DFT results

* N₂SnSr [R3̄m, No. 166]: r²SCAN+rVV10 volume per atom 14.3 Å^3/atom
* Ba2ZnSe3 [Pnma]: HSEsol magnetization M 0.00 μB/atom
* Cs3PtO4 [I4/mmm]: r²SCAN+rVV10 highest magnetic moment on any atom 0.84 Bohr magnetons, saturation magnetisation μ_0M_s 0.00 T, E(lowest non-FM order) − E(FM) -15 meV per magnetic atom
* DyRbSe₄ [P4/nbm, No. 125]: DFT-r2SCAN volume per atom 28.2 Å^3/atom
* Ag2MnTe2 [Cc]: r²SCANh volume per atom 27.5 Å^3/atom
* cubic perovskite Cl₃MnTl [Pm3̄m, No. 221]: r²SCAN linear response, mean field T_N^MFA (linear response) 203 K
* FeO₆RhSr₂ [P6̄m2, No. 187]: DFT-r2SCAN mass per unit volume 5.88 g/cc, decomposition energy ΔEd (compound minus competing phases) 47 meV per atom, E_coh 5.10 eV atom⁻¹
* BaNiO₆Sb₂ [R3, No. 146]: r²SCAN+U magnetization M 0.00 μB/atom
* IrO₂ [P4₂/mnm, No. 136]: r²SCAN+rVV10 magnetization M 0.00 μB/atom
* Li2V5F12 [R-3]: r²SCAN+rVV10 mass per unit volume 3.88 g/cc, decomposition energy ΔEd (compound minus competing phases) 23 meV per atom, E_coh 5.09 eV atom⁻¹
* LaCmO3 [P3m1]: DFT-HSE06 calculated minimum vertical gap between the valence and conduction bands 5.13 eV
* Ag₁₄Cs₂Mn₃ [R3̄m, No. 166]: DFT-r2SCAN mass per unit volume 8.09 g/cc, decomposition energy ΔEd (compound minus competing phases) 136 meV per atom, E_coh 2.56 eV atom⁻¹, density of states at the Fermi level 0.35 per eV per atom
* N₆Ra [C2/m, No. 12]: DFT-r2SCAN calculated minimum vertical gap between the valence and conduction bands 4.15 eV
* C₂Mo₂N₃Ta₃ [Amm2, No. 38]: r²SCAN+rVV10 magnetization M 0.00 μB/atom
* B₂O₆VW [R3̄, No. 148]: r²SCAN+U highest magnetic moment on any atom 1.66 Bohr magnetons, saturation magnetisation μ_0M_s 0.61 T, E(lowest non-FM order) − E(FM) 6 meV per magnetic atom
* Br₃GaSi [P2₁/m, No. 11]: r²SCAN+rVV10 volume per atom 30.2 Å^3/atom
* O₄Sr [I4/mmm, No. 139]: DFT-PBE volume per atom 15.8 Å^3/atom
* AlCa₂Si₂ [P4/mbm, No. 127]: DFT-r2SCAN K0 63 GPa
* GdNb2BeB5 [P63/mmc]: DFT-r2SCAN volume per atom 10.4 Å^3/atom
* GeLiMnNi [F4̄3m, No. 216]: DFT-r2SCAN volume per atom 12.6 Å^3/atom
* NbPtB [Cmcm]: DFT-r2SCAN shear modulus 134 GPa, elastic modulus 346 GPa
* CoH₅Mn₂ [I4mm, No. 107]: r²SCAN+rVV10 maximum altermagnetic spin splitting 0.42 eV, average altermagnetic spin splitting 0.125 eV, E(lowest non-altermagnetic order) − E(lowest altermagnetic order) 38.0 meV per magnetic atom
* ilmenite FeO₃Ti [R3̄, No. 148]: DFT-r2SCAN mass per unit volume 4.91 g/cc, decomposition energy ΔEd (compound minus competing phases) 28 meV per atom, E_coh 6.12 eV atom⁻¹ [lab value: density 4.7 g/cm³ (ilmenite, from specific gravity)]
* CrFe₂O₄ [Cmc2₁, No. 36]: r²SCAN+U magnetization M 0.29 μB/atom [lab value: CrFe2O4 (spinel, Fd-3m): saturation moment per atom 0.343 μB (4 K)]
* BaLaMgScTe₅ [Cmc2₁, No. 36]: DFT-r2SCAN E_form -1.62 eV atom⁻¹
* BaNi(CO3)2 [P-31c]: DFT-r2SCAN highest magnetic moment on any atom 1.69 Bohr magnetons, saturation magnetisation μ_0M_s 0.00 T, E(lowest non-FM order) − E(FM) -4 meV per magnetic atom
* F₆GaKTl₂ [R3̄, No. 148]: r²SCAN+rVV10 K0 46 GPa
* Co2CuAl3 [P-3m1]: DFT-r2SCAN magnetization M 0.00 μB/atom
* AgF₄K [I4/mcm, No. 140]: r²SCAN+rVV10 calculated minimum vertical gap between the valence and conduction bands 2.26 eV
* AgFe3Se5 [Pc]: DFT-r2SCAN magnetization M 0.00 μB/atom
* BaMn(CO3)2 [P63/m]: r²SCAN+rVV10 magnetization M 0.00 μB/atom
* Cl₆Cs₂HgNi [I4/mmm, No. 139]: r²SCAN+rVV10 magnetization M 0.00 μB/atom